Computed values

crystal	symmetry	system	theory	remark	result
hexagonal TaAsI	P-6m2, no. 187	-	r²SCAN	doubtful: it includes the strain energy of another functional's geometry	formation energy per atom -0.07 eV/atom
rhombohedral YGdO2	R3m, no. 160	+1% biaxial strain in the (0001) plane	PBE	-	lattice strain Δd/d_0 of the (0001) planes -0.637 %